Computed values

SrCu2O2 [I41/amd], N on O's site / r²SCAN, against HSE06's band edges / E<sub>A</sub> − E<sub>V</sub>: 1.41 eV / deepest defect level measured from the nearest band edge: 1.41 eV
PbSb2O6-type SrSb<sub>2</sub>O<sub>6</sub> [P-31m, #162], Ge at the Sb position (Ge<sub>Sb</sub>) / r²SCAN, against HSE06's band edges / E<sub>A</sub> − E<sub>V</sub>: 1.92 eV / deepest defect level measured from the nearest band edge: 1.92 eV